Simulation summary

sulvanite-type copper tantalum selenide, uniaxial strain ∥ [111]: +0.8% by r²SCAN -> hole mass (harmonic mean over directions) 0.652 m_e, energy relative to the unstrained cell 0.237 meV/atom, uniaxial stress, positive in tension 0.413 GPa
rock-salt potassium fluoride by revPBE+D3(BJ) (remark: doubtful) -> hole mass (harmonic mean over directions) 2.946 m_e
tetragonal BaSrHf2O6 in P4/mmm, under +2.25% shear between [001] and [110] by PBE (remark: doubtful) -> hole mass (harmonic mean over directions) 1.272 m_e
monoclinic InGaN2 in Cm, uniaxial strain ∥ [001]: -4.5% by r²SCAN+D3(BJ) -> hole mass (harmonic mean over directions) 0.266 m_e
orthorhombic SnGeSi2O8 in Pmmm, uniaxial [010] strain of +1.5%, laterally clamped by revPBE+D3(BJ) -> hole mass (harmonic mean over directions) 1.495 m_e
cubic strontium hafnium oxide in Pm-3m by AM05 (remark: doubtful) -> hole mass (harmonic mean over directions) 1.224 m_e
ScAlO3 in R3c by revPBE -> hole mass (harmonic mean over directions) 1.125 m_e
orthorhombic BaSrZr2O6 in Amm2 by WC -> hole mass (harmonic mean over directions) 1.278 m_e
tetragonal zirconium orthogermanate in I4_1/a, uniaxial strain ∥ [001]: +1.5% by PBEsol (remark: doubtful) -> hole mass (harmonic mean over directions) 1.450 m_e
tetragonal Pb2SnTiO6 in P4/mmm by vdW-DF2 (remark: doubtful) -> hole mass (harmonic mean over directions) 0.503 m_e
rhombohedral In3Ga2P4As in R3m by PBE -> hole mass (harmonic mean over directions) 0.082 m_e
CuMn2BiSe4 in Cm, -2% uniaxial strain along [010] by PBEsol (remark: doubtful: the gap is so narrow that the bands may be inverted) -> hole mass (harmonic mean over directions) 0.944 m_e
Hf2ZrTiS8 in P2/m by LDA (remark: doubtful: the gap is so narrow that the bands may be inverted) -> hole mass (harmonic mean over directions) 0.545 m_e
Zn10SSe8Te in Cm, -2% biaxial strain in the (001) plane by PBEsol (remark: doubtful) -> hole mass (harmonic mean over directions) 0.268 m_e
rock-salt lead sulphide by optB88-vdW -> hole mass (harmonic mean over directions) 0.157 m_e, highest zone-centre vibration of the computed cell 207.6 cm⁻¹; vs expt.: hole mass = 0.1 m_e
orthorhombic germanous oxide in Cmc2_1, under an applied pressure of 2 GPa by LDA -> hole mass (harmonic mean over directions) 1.024 m_e
monoclinic HfGe3O8 in C2/m by rev-vdW-DF2 -> hole mass (harmonic mean over directions) 1.581 m_e
GeSi2N4 in Pm, -1.5% biaxial strain in the (100) plane by PBEsol (remark: doubtful) -> hole mass (harmonic mean over directions) 7.888 m_e
monoclinic ZnCdCu4Si2Se8 in Pm by PBEsol -> hole mass (harmonic mean over directions) 0.221 m_e
trigonal Al5BAs6 in P3m1 by r²SCAN -> hole mass (harmonic mean over directions) 0.239 m_e
rhombohedral Li16Sb2N8O in R-3 by mBJ -> hole mass (harmonic mean over directions) 1.072 m_e
GaAlP2 in P-4m2, +1% biaxial strain in the (001) plane, other dimensions held by PBE -> hole mass (harmonic mean over directions) 0.271 m_e, energy relative to the unstrained cell 2.114 meV/atom, mean in-plane stress, positive in tension 1.729 GPa
Ba2ZrSnO6 in P4/mmm by LDA -> hole mass (harmonic mean over directions) 1.199 m_e
2H-PbI2 in P-3m1 by PBEsol+D3(BJ) -> hole mass (harmonic mean over directions) 0.420 m_e